First-principles data

PBEsol run on BaZrPb2Se7 in #74 finished: a-axis length = 8.688 Å, b-axis length = 9.574 Å, c = 15.96 Å, density = 5.982 g cm⁻³, average nearest-neighbor distance ⟨d_NN⟩ = 2.815 Å, shortest bond length from Se to its first coordination sphere = 2.703 Å
MACE-MPA-0+D3(BJ) (machine-learned potential) run on ordered In0.8Al0.2N in #12, -1% biaxial strain in the (001) plane finished: atomic volume = 11.7 Å³ per atom